Simulation summary

HSE06 gives Sc$_3$Pt$_2$Au (P4/mmm) an electronic density of states near the Fermi level (within about 0.2 eV) of 0.438 states/eV per atom.

r2SCAN predicts that iridium oxide (P4$_2$/mnm) (+3% uniaxial strain along [001]) has a cell parameter a of 4.446 Å, a unit cell dimension c of 3.257 Å, a D$_{calc}$ of 11.57 g/cm^3, an average nearest-neighbor distance of 1.957 Å, a minimum first-shell coordination distance d$_{min}$ of Ir of 1.957 Å and a largest Ir–ligand distance in the first coordination shell of 2.015 Å. Measurements on unstrained IrO2 (tetragonal, P42/mnm) find a = 4.498, c = 3.154 Å and a density of 11.7 g/cm³ (298 K).

PBEsol predicts that SnSi4C5 (I-4) (remark: without LO-TO splitting) has a highest-frequency Γ mode without LO–TO splitting of 816 cm⁻¹.

CHGNet 0.3.0 (machine-learned potential) predicts that NbMoPd (P4/nmm) (+2% biaxial strain in the (001) plane) has a volume per atom of 17 Å3/atom.

HSE06 gives CrCu2Pd (P4/mmm) (on the lattice of CrPt2Pd) (remark: without LO-TO splitting) a highest-frequency Γ mode without LO–TO splitting of 204 cm⁻¹.

PET-OMAD-S (machine-learned potential) gives YSc$_3$Ag$_4$ (Im-3m) an isotropic aggregate V$_S$ of 2.105 km/s and an elastic Debye temperature θ$_D$ of 258.0 K.

r2SCAN+D3(BJ)-ATM+SOC predicts that Cs$_2$SnBr$_2$Cl$_2$I$_2$ (Fmmm) has an energy of mixing ΔE$_{mix}$ (reference states: Cs$_2$SnBr$_4$I$_2$ and Cs$_2$SnCl$_4$I$_2$, both in space group I4/mmm) of 3.390 meV per atom.

PBEsol gives Cs2LiScCl6 (P-3m1) a softest optical mode frequency at q = 0 (negative if unstable) of 34.08 cm⁻¹, a direction-averaged optical dielectric constant of 3.044, a n$_∞$ (orientational average) of 1.745 and an optical birefringence (extraordinary minus ordinary) of 0.025.

HSE06+D3 gives LuHAt$_2$ (P6$_3$/mmc) a computed bandgap energy of 3.3 eV.

r2SCAN gives LaCuSe$_2$ (Pmma) (on the lattice of LaCuS2) (remark: without LO-TO splitting) a highest-frequency Γ mode without LO–TO splitting of 306 cm⁻¹.

PBEsol predicts that Mg4CdZnO6 (P2/m) has a hole eff. mass (directional harmonic avg.) of 1.082 m0, a Hill-averaged shear modulus G$_H$ of 85.08 GPa, a Hill-averaged Young's modulus of 216.2 GPa, an isotropic Poisson ratio (VRH) of 0.271 and a longitudinal sound speed in the polycrystalline material of 7.280 km/s.

r2SCAN+rVV10 predicts that fluorite-type AuIn$_2$ has an electronic density of states near the Fermi level (within about 0.4 eV) of 0.321 states/eV per atom.

MACE-MPA-0 (machine-learned potential) gives Rb3ClBr2 (P-3m1) (on the lattice of Cs3ClBr2) a softest optical mode frequency at q = 0 (negative if unstable) of 28.76 cm⁻¹.

r2SCAN predicts that FeAu2Sb (I4/mmm) (remark: not the ground state) has a formation enthalpy of 0.3 eV atom⁻¹.

DD-RSH-CAM gives In$_2$Al$_3$GaAs$_4$P$_2$ (Cm) (at 3 GPa) a computed bandgap energy of 1.5 eV.

r2SCAN predicts that Ag$_2$SnGeTe$_4$ (Fmm2) has a formation enthalpy of -0.1 eV atom⁻¹.

r2SCAN gives AlRh$_2$Ni (P4/mmm) a volume per atom of 13 Å3/atom.

evGW0@r2SCAN gives GaAlSeS (P3m1) (-3% biaxial strain in the (0001) plane, other dimensions held) a computed minimum vertical band gap of 3.556 eV.

HSE12 predicts that Ta$_3$NbCo$_4$Ge$_4$ (P-43m) (-0.5% uniaxial strain along [110]) (remark: without LO-TO splitting) has a highest-frequency Γ mode without LO–TO splitting of 330 cm⁻¹.

r2SCAN gives TaMo7 (Cmmm) a volume per atom of 16 Å3/atom.

r2SCAN predicts that ZrTi$_5$Sn$_2$ (I4/mmm) (remark: doubtful: the cell and its end members may not have kept one structure) has an energy of mixing ΔE$_{mix}$ (reference states: Ti$_3$Sn and Zr$_3$Sn, both in space group Pm-3m) of 21.99 meV per atom.

HSE06 gives CaCu$_2$Al$_3$ (P6/mmm) a computed bandgap energy of 0.0 eV.

PBEsol+D3(BJ) predicts that BaSr$_2$O$_3$ (P-3m1) (remark: doubtful) has a hole eff. mass (directional harmonic avg.) of 1.086 m0.

HSE06 predicts that Ca2AuIn3 (Cm) has a computed bandgap energy of 0.0 eV.